Relaxed structures from a DFT study of C on B's site at the perfect screw dislocation in BN (F-43m)

They can include metastable forms and reference structures, such as a clean host or a free molecule. Learned potentials proposed many of the starting structures, and made any amorphous part.

The defect in the dipole's cell (B287CN288, charge +1), relaxed in r2SCAN:
576
Lattice="13.5706 -12.5353 1.2763 13.1723 12.5353 -1.2763 0 0 10.2107" pbc="T T T"
N 7.886 5.995 -0.602
B 9.375 6.491 -0.474
N 9.377 8.047 -0.451
N 10.877 3.887 -0.352
N 16.781 6.03 -0.357
B 18.263 6.555 -0.432
N 15.314 3.933 -0.273
B 12.351 4.419 -0.31
B 16.782 4.472 -0.328
N 12.343 5.987 -0.335
B 13.818 6.521 -0.31
N 13.809 8.087 -0.285
B 10.845 8.561 -0.348
B 15.283 8.623 -0.278
N 10.821 10.148 -0.297
N 13.873 1.825 -0.155
B 15.325 2.369 -0.191
N 15.263 10.19 -0.199
B 12.319 10.691 -0.181
N 12.475 -0.291 0.031
N 16.869 -0.233 0.024
B 9.507 0.191 0.01
B 25.107 0.213 0.001
B 2.745 0.286 0.022
B 13.914 0.255 -0.017
B 16.924 -1.806 0.193
N 8.152 -0.388 0.245
B 7.049 0.386 0.244
N 2.708 1.852 0.167
N 11.049 -2.403 0.252
B 4.161 2.398 0.251
N 4.162 3.953 0.34
B 19.956 -3.898 0.517
N 19.971 -2.333 0.465
B 8.085 -1.861 0.48
N 7.13 1.864 0.507
B 22.014 2.33 0.486
N 22.012 3.886 0.511
B 5.64 4.475 0.459
B 7.132 6.533 0.608
B 6.576 -3.901 0.765
N 6.572 -2.338 0.814
B 21.464 -1.847 0.821
N 20.501 1.863 0.767
B 8.65 2.329 0.794
N 8.64 3.894 0.765
B 19.006 4.478 0.819
N 10.12 5.973 0.846
N 19.011 6.027 0.796
N 5.086 -4.42 0.865
N 17.528 3.954 0.936
B 10.128 4.408 0.867
B 11.597 6.501 0.919
B 16.036 6.546 0.942
N 11.589 8.073 0.941
N 21.526 -0.378 1.034
B 20.414 0.393 1.033
B 17.525 2.401 1.026
N 13.099 3.908 0.998
B 14.568 4.446 0.993
N 14.561 6.011 0.966
N 16.028 8.11 0.965
B 13.064 8.601 1
B 3.553 -1.806 1.083
N 11.66 1.798 1.079
N 16.076 1.853 1.108
B 13.117 2.339 1.08
N 13.041 10.165 1.076
B 14.509 10.708 1.118
N 25.847 -0.293 1.239
N 10.29 -0.321 1.342
N 14.671 -0.262 1.3
N 3.497 -0.234 1.253
N 19.072 -0.205 1.299
B 11.717 0.223 1.266
B 22.854 0.207 1.304
B 0.552 0.258 1.291
B 4.924 0.322 1.333
B 16.109 0.286 1.252
B 14.709 -1.831 1.432
N 11.852 -10.758 1.467
B 13.32 -10.201 1.469
B 13.268 -3.939 1.549
N 13.255 -2.375 1.469
N 17.698 -2.325 1.548
B 10.3 -1.882 1.525
N 4.907 1.879 1.525
N 13.299 -8.637 1.552
B 14.772 -8.092 1.558
N 14.766 -6.53 1.586
B 11.802 -6.037 1.631
B 16.241 -5.991 1.611
N 11.798 -4.479 1.603
N 16.237 -4.427 1.588
B 17.712 -3.896 1.63
B 19.166 -1.792 1.581
N 22.799 1.77 1.596
B 10.328 -8.128 1.685
N 10.321 -6.569 1.706
N 8.837 -2.422 1.701
B 6.367 2.409 1.709
N 19.215 -6.507 1.759
B 8.83 -3.953 1.773
N 6.389 3.946 1.784
B 7.329 -6.001 1.949
N 20.707 -4.443 1.877
B 21.253 4.439 1.877
N 7.33 -4.447 1.957
N 19.757 3.945 2.046
B 7.885 4.437 1.954
N 7.885 5.995 1.951
B 22.198 -3.954 2.064
N 22.208 -2.415 2.134
B 19.73 2.414 2.124
B 9.373 6.499 2.078
B 18.262 6.556 2.12
N 9.374 8.053 2.1
B 4.336 -3.897 2.2
B 5.788 -1.796 2.249
N 9.427 1.778 2.227
N 10.876 3.889 2.2
B 12.35 4.422 2.242
B 16.782 4.472 2.225
N 12.341 5.991 2.217
N 16.78 6.031 2.196
B 13.816 6.524 2.242
B 10.846 8.581 2.213
N 4.316 -2.326 2.281
B 23.651 -1.865 2.312
N 18.275 1.88 2.304
B 10.894 2.315 2.281
N 15.314 3.934 2.28
N 13.806 8.09 2.267
B 15.28 8.624 2.274
N 10.843 10.14 2.29
N 13.872 1.825 2.397
B 15.325 2.369 2.362
N 15.258 10.19 2.352
B 12.3 10.684 2.381
N 1.297 -0.262 2.527
N 23.659 -0.318 2.483
N 5.696 -0.207 2.534
B 13.914 0.255 2.536
B 18.289 0.326 2.496
N 12.475 -0.291 2.583
N 16.869 -0.234 2.575
B 9.506 0.192 2.562
B 25.089 0.23 2.564
B 2.743 0.285 2.575
N 14.073 -10.715 2.705
B 15.531 -10.168 2.742
B 12.503 -1.858 2.722
B 16.924 -1.806 2.744
N 2.707 1.851 2.719
B 11.094 -10.221 2.823
N 15.517 -8.605 2.825
N 14.015 -4.453 2.836
B 15.484 -3.914 2.83
N 11.049 -2.403 2.804
N 15.467 -2.347 2.751
N 8.152 -0.388 2.797
B 7.049 0.386 2.797
B 4.16 2.398 2.804
N 11.077 -8.656 2.902
B 12.553 -8.117 2.861
B 16.987 -8.066 2.88
N 12.547 -6.555 2.885
N 16.986 -6.507 2.91
B 14.021 -6.016 2.861
B 11.053 -3.959 2.891
N 4.161 3.953 2.893
B 9.575 -6.037 3.029
B 18.465 -5.981 2.987
N 9.576 -4.489 3.006
N 18.463 -4.419 2.966
N 19.947 -2.334 3.018
B 8.085 -1.861 3.033
B 22.01 2.338 3.047
B 5.639 4.475 3.012
B 19.947 -3.9 3.068
N 7.13 1.864 3.06
N 22.01 3.891 3.065
N 8.083 -6.544 3.156
B 7.131 6.534 3.159
B 6.575 -3.901 3.318
N 20.498 1.866 3.322
B 8.65 2.329 3.346
N 8.64 3.894 3.317
N 19.01 6.027 3.348
N 5.085 -4.42 3.417
N 6.571 -2.338 3.367
B 21.449 -1.855 3.357
B 10.127 4.411 3.419
B 19.005 4.478 3.372
N 10.119 5.975 3.399
N 17.528 3.954 3.489
B 14.567 4.447 3.546
N 14.56 6.013 3.519
B 11.597 6.503 3.473
B 16.035 6.547 3.495
N 11.591 8.067 3.501
N 16.027 8.111 3.518
B 3.55 -1.806 3.635
N 21.52 -0.382 3.585
B 20.414 0.391 3.588
N 11.66 1.799 3.632
B 13.116 2.34 3.632
B 17.525 2.401 3.578
N 13.098 3.91 3.551
B 13.062 8.602 3.556
N 13.046 10.166 3.636
N 16.076 1.853 3.661
B 14.506 10.708 3.673
N 25.844 -0.289 3.794
N 3.495 -0.235 3.805
B 11.717 0.223 3.818
B 22.869 0.204 3.829
B 0.545 0.258 3.844
B 16.108 0.286 3.804
N 10.29 -0.321 3.895
N 14.67 -0.262 3.852
N 19.066 -0.204 3.85
B 4.923 0.322 3.885
N 11.859 -10.741 4.022
B 13.32 -10.195 4.024
N 13.254 -2.375 4.021
B 14.708 -1.83 3.984
N 13.302 -8.632 4.105
B 14.772 -8.091 4.111
N 14.766 -6.529 4.139
N 16.235 -4.427 4.141
B 13.268 -3.938 4.101
N 17.691 -2.325 4.101
B 10.3 -1.882 4.078
B 19.153 -1.791 4.13
N 4.906 1.879 4.078
B 10.328 -8.125 4.239
B 11.802 -6.036 4.183
B 16.24 -5.991 4.164
N 11.798 -4.478 4.156
B 17.708 -3.897 4.182
N 22.797 1.778 4.152
N 10.321 -6.568 4.259
N 19.214 -6.507 4.312
B 8.83 -3.953 4.325
N 8.837 -2.422 4.254
B 6.367 2.409 4.262
N 6.389 3.946 4.337
N 20.703 -4.443 4.428
B 21.253 4.441 4.431
B 7.329 -6 4.502
N 7.33 -4.446 4.509
B 7.885 4.437 4.506
N 7.885 5.996 4.503
B 22.197 -3.951 4.611
N 19.756 3.947 4.599
B 9.373 6.5 4.629
N 22.206 -2.416 4.682
B 19.731 2.415 4.675
N 16.78 6.031 4.749
B 18.262 6.556 4.673
N 9.374 8.053 4.654
B 4.334 -3.896 4.753
N 4.314 -2.326 4.833
B 5.787 -1.795 4.801
N 9.427 1.778 4.78
B 10.894 2.315 4.833
N 10.877 3.889 4.753
N 15.314 3.934 4.832
B 12.35 4.422 4.796
B 16.782 4.472 4.778
N 12.341 5.991 4.772
B 13.816 6.524 4.796
N 13.806 8.09 4.823
B 10.847 8.581 4.768
B 15.28 8.624 4.828
B 23.662 -1.873 4.856
N 13.872 1.825 4.95
N 18.274 1.881 4.857
B 15.325 2.369 4.914
N 10.843 10.14 4.863
N 15.257 10.191 4.908
B 12.3 10.684 4.936
N 23.659 -0.317 5.037
B 18.287 0.327 5.047
N 1.297 -0.261 5.08
N 12.475 -0.291 5.136
N 5.696 -0.207 5.086
N 16.867 -0.233 5.128
B 9.506 0.192 5.115
B 25.088 0.23 5.114
B 2.741 0.285 5.128
B 13.914 0.255 5.088
N 14.073 -10.712 5.258
B 15.53 -10.167 5.295
N 15.466 -2.347 5.304
B 12.503 -1.858 5.274
B 16.92 -1.805 5.296
N 8.152 -0.387 5.35
B 7.049 0.386 5.349
N 2.707 1.852 5.272
B 11.094 -10.216 5.376
N 15.518 -8.605 5.377
B 12.554 -8.115 5.414
B 16.987 -8.065 5.433
N 12.547 -6.553 5.438
B 14.021 -6.015 5.414
N 14.015 -4.452 5.389
B 11.053 -3.959 5.444
B 15.484 -3.913 5.383
N 11.049 -2.403 5.357
B 4.16 2.398 5.356
N 4.162 3.953 5.446
N 11.077 -8.651 5.456
N 16.986 -6.506 5.463
B 18.465 -5.981 5.539
N 18.463 -4.418 5.519
B 9.575 -6.036 5.582
N 9.576 -4.488 5.559
B 19.945 -3.9 5.617
N 19.945 -2.334 5.569
B 8.085 -1.861 5.585
N 7.13 1.864 5.612
B 22.016 2.336 5.592
N 22.01 3.892 5.618
B 5.64 4.476 5.564
N 8.082 -6.543 5.709
B 7.132 6.534 5.711
B 6.575 -3.901 5.871
N 6.571 -2.338 5.92
B 21.444 -1.854 5.891
N 20.499 1.866 5.874
B 8.65 2.329 5.899
N 8.641 3.894 5.87
B 19.006 4.478 5.925
N 19.011 6.027 5.902
N 5.085 -4.42 5.97
N 17.528 3.954 6.042
B 10.128 4.409 5.971
N 10.121 5.974 5.952
B 11.598 6.5 6.028
B 16.036 6.546 6.047
N 21.519 -0.383 6.135
B 20.414 0.392 6.136
B 17.525 2.401 6.131
N 13.099 3.908 6.103
B 14.568 4.446 6.098
N 14.561 6.011 6.072
N 11.591 8.072 6.061
N 16.028 8.11 6.071
B 13.064 8.601 6.111
B 3.55 -1.806 6.189
N 11.66 1.798 6.184
N 16.076 1.853 6.214
B 13.117 2.339 6.184
N 13.039 10.166 6.196
B 14.509 10.709 6.227
N 25.844 -0.288 6.349
N 10.29 -0.321 6.448
N 14.67 -0.262 6.405
N 3.496 -0.234 6.358
N 19.066 -0.204 6.402
B 11.717 0.223 6.371
B 22.872 0.2 6.364
B 0.546 0.258 6.396
B 4.923 0.322 6.438
B 16.108 0.286 6.357
B 14.708 -1.83 6.537
N 11.859 -10.738 6.575
B 13.32 -10.194 6.576
N 13.254 -2.374 6.574
B 10.3 -1.882 6.631
N 4.907 1.879 6.63
N 13.302 -8.631 6.658
B 14.772 -8.09 6.664
N 14.767 -6.528 6.692
B 11.802 -6.036 6.736
B 16.241 -5.99 6.717
N 11.799 -4.477 6.709
N 16.236 -4.427 6.694
B 13.268 -3.938 6.654
B 17.71 -3.896 6.735
N 17.691 -2.324 6.654
B 19.149 -1.786 6.675
N 22.798 1.776 6.703
B 10.328 -8.123 6.792
N 10.322 -6.567 6.812
N 8.837 -2.422 6.806
B 6.368 2.409 6.814
N 19.215 -6.506 6.864
B 8.83 -3.953 6.878
N 6.39 3.947 6.889
N 20.706 -4.442 6.982
B 21.255 4.438 6.984
B 7.329 -6.001 7.055
N 7.33 -4.447 7.062
B 7.886 4.437 7.06
N 7.887 5.997 7.057
B 22.197 -3.953 7.16
N 22.208 -2.416 7.236
B 19.733 2.413 7.226
N 19.758 3.945 7.152
B 9.375 6.493 7.183
B 18.263 6.556 7.226
N 9.379 8.052 7.21
B 4.335 -3.896 7.305
N 9.427 1.778 7.333
N 10.877 3.887 7.305
B 12.351 4.419 7.348
B 16.782 4.472 7.33
N 12.343 5.986 7.324
N 16.781 6.03 7.301
B 13.818 6.521 7.348
B 10.846 8.561 7.329
N 4.315 -2.326 7.386
B 23.651 -1.865 7.4
B 5.788 -1.796 7.354
N 18.276 1.88 7.41
B 10.894 2.314 7.386
N 15.314 3.933 7.385
N 13.809 8.088 7.375
B 15.283 8.623 7.38
N 10.828 10.158 7.449
N 13.873 1.825 7.503
B 15.325 2.369 7.467
N 15.262 10.191 7.459
B 12.318 10.693 7.497
N 1.299 -0.26 7.633
N 23.658 -0.319 7.585
N 5.697 -0.207 7.638
B 13.914 0.255 7.641
B 18.287 0.328 7.599
N 12.475 -0.291 7.689
N 16.868 -0.233 7.682
B 9.507 0.191 7.668
B 25.091 0.229 7.66
B 2.744 0.286 7.68
N 14.074 -10.712 7.811
B 15.531 -10.167 7.847
B 12.503 -1.858 7.827
N 2.708 1.852 7.825
B 11.095 -10.217 7.926
N 15.518 -8.604 7.93
N 14.016 -4.452 7.942
B 15.485 -3.913 7.936
N 11.049 -2.403 7.91
N 15.467 -2.346 7.858
B 16.922 -1.805 7.85
N 8.152 -0.388 7.903
B 7.049 0.386 7.902
B 4.161 2.399 7.909
N 11.078 -8.652 8.009
B 12.554 -8.115 7.966
B 16.988 -8.064 7.986
N 12.547 -6.554 7.991
N 16.988 -6.505 8.016
B 14.022 -6.015 7.967
B 11.053 -3.959 7.997
N 4.163 3.955 7.999
B 9.575 -6.037 8.135
B 18.467 -5.979 8.092
N 9.576 -4.489 8.112
N 18.467 -4.416 8.073
N 19.953 -2.334 8.126
B 8.085 -1.861 8.138
B 22.021 2.325 8.141
B 5.642 4.477 8.117
B 19.951 -3.898 8.171
N 7.13 1.864 8.165
N 22.013 3.885 8.171
N 8.083 -6.545 8.263
B 7.138 6.536 8.265
B 6.576 -3.901 8.423
B 21.438 -1.841 8.418
N 20.502 1.861 8.425
N 8.641 3.893 8.423
N 5.086 -4.42 8.523
N 6.572 -2.338 8.472
B 8.65 2.328 8.452
B 10.128 4.407 8.525
B 19.006 4.477 8.477
N 10.121 5.97 8.504
N 19.011 6.027 8.454
N 17.528 3.954 8.594
N 14.561 6.01 8.624
B 11.601 6.492 8.579
B 16.037 6.546 8.6
N 11.594 8.06 8.606
N 16.029 8.11 8.623
B 3.553 -1.806 8.74
N 21.518 -0.39 8.686
B 20.413 0.391 8.69
N 11.66 1.798 8.737
B 13.117 2.339 8.738
B 17.525 2.401 8.683
N 13.099 3.908 8.656
B 14.568 4.445 8.651
B 13.07 8.596 8.661
N 13.053 10.166 8.742
N 16.076 1.853 8.767
B 14.518 10.709 8.778
N 25.851 -0.289 8.899
N 3.497 -0.234 8.91
B 11.717 0.223 8.924
B 22.871 0.184 8.9
B 0.554 0.26 8.947
B 16.109 0.286 8.911
N 10.291 -0.321 9
N 14.671 -0.262 8.958
N 19.07 -0.205 8.957
B 4.924 0.323 8.99
N 11.861 -10.741 9.126
B 13.321 -10.195 9.127
N 13.255 -2.375 9.127
B 14.709 -1.83 9.09
N 13.302 -8.632 9.21
B 14.773 -8.09 9.216
N 14.767 -6.528 9.244
N 16.237 -4.426 9.246
B 13.268 -3.938 9.207
N 17.697 -2.324 9.208
B 10.3 -1.882 9.183
B 19.158 -1.788 9.236
N 4.907 1.879 9.183
B 10.329 -8.127 9.344
B 11.802 -6.037 9.289
B 16.242 -5.99 9.269
N 11.798 -4.478 9.262
B 17.713 -3.895 9.289
N 22.805 1.753 9.256
N 10.322 -6.569 9.365
N 19.219 -6.503 9.417
B 8.83 -3.953 9.431
N 8.837 -2.422 9.359
B 6.368 2.409 9.367
N 6.39 3.946 9.442
N 20.72 -4.43 9.537
B 21.255 4.437 9.535
B 7.329 -6.001 9.607
N 7.33 -4.447 9.615
B 7.885 4.436 9.612
B 22.219 -3.963 9.723
N 19.758 3.944 9.704
N 22.274 -2.4 9.819
B 19.732 2.413 9.779
B 4.337 -3.897 9.858
N 4.316 -2.326 9.938
B 5.788 -1.796 9.906
N 9.427 1.778 9.885
B 10.894 2.314 9.939
C 23.674 -1.881 9.961
N 18.276 1.88 9.962
N 23.668 -0.387 10.108
N 1.301 -0.261 10.185
N 5.697 -0.207 10.191
B 18.289 0.327 10.154
N 14.074 -10.713 10.363
B 15.532 -10.166 10.4
N 15.468 -2.347 10.41
B 12.503 -1.858 10.38
B 11.096 -10.226 10.476
N 15.518 -8.604 10.483
B 12.554 -8.118 10.519
B 16.988 -8.064 10.539
N 12.547 -6.556 10.544
B 14.021 -6.016 10.52
N 14.016 -4.453 10.495
B 11.053 -3.959 10.549
B 15.485 -3.913 10.489
N 11.077 -8.658 10.561
N 16.988 -6.505 10.568
B 18.468 -5.979 10.645
N 18.469 -4.416 10.624
B 9.575 -6.037 10.687
N 9.576 -4.489 10.664
N 8.083 -6.545 10.815
